## zinc-blende SiGe (F-43m), C on Si's site next to a vacancy of Si, an ordered alloy, charge +1, spin 1/2, about Cs symmetry, nucleus: Si with 4 Ge at 2.39 to 2.44 Å, 5.63 Å from the atom with the most spin
r2SCAN on HSE06 geometries results
remark: sensitive to the k-mesh; the isotropic part lacks core polarization
isotropic hyperfine constant a(²⁹Si): -18.3 MHz
axial spin-dipolar term b of the ²⁹Si A-tensor (A∥ = a_iso + 2b): -2.77 MHz